Simulation summary

At the SevenNet-0 (machine-learned potential) level, ordered InP$_{0.25}$As$_{0.25}$Sb$_{0.5}$ in R3m shows a lowest optical phonon at the zone centre (negative if imaginary) of 25.40 cm⁻¹.

At the CHGNet 0.3.0 (machine-learned potential) level, ordered Si$_{0.5}$Ge$_{0.5}$ in P2$_{1}$/m (-2.4% (001) biaxial strain) shows a lowest optical phonon at the zone centre (negative if imaginary) of 32.31 cm⁻¹.

According to PET-OMAD-S (machine-learned potential), ordered InP$_{0.5}$Sb$_{0.5}$ in P-4m2 has a lowest optical phonon at the zone centre (negative if imaginary) of 35.81 cm⁻¹.

At the MACE-MPA-0 (machine-learned potential) level, Cu$_{2}$ZrSiO$_{6}$ in R3 shows a lowest optical phonon at the zone centre (negative if imaginary) of 85.54 cm⁻¹.

At the PBEsol level, TiNbNO$_{3}$ in P2$_{1}$ shows a lowest optical phonon at the zone centre (negative if imaginary) of 147.6 cm⁻¹, a mean electronic relative permittivity of 9.039 and a long-wavelength refractive index (mean over directions) of 3.006.

At the PBEsol level, MgSiAs$_{2}$ in R-3m (+3% (0001) biaxial strain) shows a lowest optical phonon at the zone centre (negative if imaginary) of 113.3 cm⁻¹.

According to PBEsol, ordered Mg$_{0.5}$Zn$_{0.5}$O in Pm ([001], [010] shear strain component = +2.25%) has a lowest optical phonon at the zone centre (negative if imaginary) of 80.87 cm⁻¹, a mean electronic relative permittivity of 3.877 and a long-wavelength refractive index (mean over directions) of 1.969.

According to PET-MAD-S 1.6 (machine-learned potential), MgHgZnS3 in P3m1 has a lowest optical phonon at the zone centre (negative if imaginary) of -87.61 cm⁻¹.

According to r²SCAN, SnSi$_{2}$Ge$_{3}$ in I-4m2 has a lowest optical phonon at the zone centre (negative if imaginary) of 68.53 cm⁻¹.

At the PBE+D3(BJ) level, W2S3Se in P3m1 (+0.5% biaxial strain in the (0001) plane) shows a lowest optical phonon at the zone centre (negative if imaginary) of 28.20 cm⁻¹, a mean electronic relative permittivity of 12.12 and a long-wavelength refractive index (mean over directions) of 3.481.

At the MACE-MPA-0+D3(BJ) (machine-learned potential) level, ordered In$_{0.5}$Ga$_{0.5}$P$_{0.5}$As$_{0.5}$ in Pmm2 shows a lowest optical phonon at the zone centre (negative if imaginary) of 68.21 cm⁻¹.

According to r²SCAN, ordered Ga$_{0.5}$Al$_{0.5}$N in P4/mmm has a lowest optical phonon at the zone centre (negative if imaginary) of 234.2 cm⁻¹.

According to MACE-MPA-0 (machine-learned potential), AuCuCd4Sn4 in C2 has a lowest optical phonon at the zone centre (negative if imaginary) of 17.38 cm⁻¹.

At the MEAM (force field) level, AlN in F-43m (+1% (111) biaxial strain) shows a lowest optical phonon at the zone centre (negative if imaginary) of 786.6 cm⁻¹.

According to PBEsol, LiNbO2 in P63/mmc (+1% biaxial strain in the (11-20) plane) has a lowest optical phonon at the zone centre (negative if imaginary) of 64.41 cm⁻¹, a mean electronic relative permittivity of 8.526 and a long-wavelength refractive index (mean over directions) of 2.920.

At the PET-OMAD-S+D3(BJ) (machine-learned potential) level, Bi$_{2}$Te$_{3}$ in R-3m (-1.6% (0001) biaxial strain) shows a lowest optical phonon at the zone centre (negative if imaginary) of 45.76 cm⁻¹.

At the PBEsol level, MgGa$_{2}$GeN$_{4}$ in I-4 (-0.75% (001) biaxial strain) shows a lowest optical phonon at the zone centre (negative if imaginary) of 197.4 cm⁻¹.

According to LDA, Pb$_{3}$BrI$_{5}$ in P3m1 has a lowest optical phonon at the zone centre (negative if imaginary) of 14.20 cm⁻¹.

According to rigid-ion Morse (force field), SrAl$_{2}$TiO$_{6}$ in P4/mmm has a lowest optical phonon at the zone centre (negative if imaginary) of -244.5 cm⁻¹.

According to PBE+D3(BJ), LiCuBr2 in P-4m2 has a lowest optical phonon at the zone centre (negative if imaginary) of 75.87 cm⁻¹, a mean electronic relative permittivity of 4.075 and a long-wavelength refractive index (mean over directions) of 2.019.

According to MACE-MPA-0 (machine-learned potential), Pb2YInSe5 in Cmc21 has a lowest optical phonon at the zone centre (negative if imaginary) of 21.06 cm⁻¹.

At the GFN1-xTB (tight binding) level, ordered Sn$_{0.125}$Si$_{0.875}$ in P-43m (+0.5% (001) biaxial strain) shows a lowest optical phonon at the zone centre (negative if imaginary) of 72.05 cm⁻¹.

According to MEAM (force field), hcp Y (under uniaxial strain of +1.5% in the [11-20] direction) has a lowest optical phonon at the zone centre (negative if imaginary) of 97.33 cm⁻¹.

According to PBEsol, Ga3AlSb4 in P3m1 has a lowest optical phonon at the zone centre (negative if imaginary) of 36.77 cm⁻¹.

At the PBEsol level, α-cristobalite SiO$_{2}$ (under uniaxial strain of -2% in the [001] direction) shows a lowest optical phonon at the zone centre (negative if imaginary) of 45.20 cm⁻¹.

According to LDA, wurtzite ZnO in P63mc has a lowest optical phonon at the zone centre (negative if imaginary) of 90.16 cm⁻¹.

At the PBE level, beta-Mg$_{2}$Si (using the Mg$_{2}$Ge cell parameters) shows a lowest optical phonon at the zone centre (negative if imaginary) of 246.4 cm⁻¹.

At the MEAM (force field) level, hexagonal close-packed Li (+2.4% (11-20) biaxial strain) shows a lowest optical phonon at the zone centre (negative if imaginary) of 109.2 cm⁻¹.

At the PET-OMat-S (machine-learned potential) level, ordered InSe$_{0.75}$S$_{0.25}$ in Pm-3m (under uniaxial strain of +3% in the [111] direction) shows a lowest optical phonon at the zone centre (negative if imaginary) of -25.12 cm⁻¹.

According to MACE-MPA-0 (machine-learned potential), FeCo$_{3}$B$_{4}$ in Cm has a lowest optical phonon at the zone centre (negative if imaginary) of 121.1 cm⁻¹.

At the MEAM (force field) level, Fe7Co in P2/m shows a lowest optical phonon at the zone centre (negative if imaginary) of 82.14 cm⁻¹.

At the r²SCAN+D3(BJ) level, AsF5 in I4/m shows a lowest optical phonon at the zone centre (negative if imaginary) of -104.5 cm⁻¹, a mean electronic relative permittivity of 2.097, a long-wavelength refractive index (mean over directions) of 1.448 and a birefringence (extraordinary less ordinary index) of 0.066.